First-principles data

We ran DFT-PBEsol on Te (tellurium) in Pm-3m and found that its lattice constant a is 3.141 Å, its density is 6.839 g/cm³ and its mean distance to the nearest neighbour is 3.141 Å. As measured, Te (hexagonal-rhombohedral, metallic, P3121) has a density of 6.24 g/cm³.

When B8 iron(II) oxide (+1.5% uniaxial strain along [11-20]) is calculated with DFT-PBE, the lattice constant a is 2.848 Å, the lattice constant c is 5.454 Å, the density is 6.165 g/cm³, the mean distance to the nearest neighbour is 2.140 Å, the shortest distance from Fe to its first shell of neighbours is 2.140 Å and the longest distance from Fe to its first shell of neighbours is 2.144 Å. Experimentally, unstrained FeO (wüstite, Fm-3m) has a density of 5.7 g/cm³.

We ran PBE+U on Ni2InSb3O8 in Ama2 and found that its lattice constant a is 6.471 Å, its lattice constant b is 11.80 Å and its lattice constant c is 11.60 Å.

We ran DFT-PBEsol on Ba2TiPbO6 in Amm2 (+1.2% biaxial strain in the (100) plane) and found that its lattice constant a is 8.060 Å, its lattice constant b is 5.991 Å, its lattice constant c is 6.057 Å, its density is 7.106 g/cm³, its mean distance to the nearest neighbour is 2.121 Å and its shortest distance from Ti to its first shell of neighbours is 1.826 Å.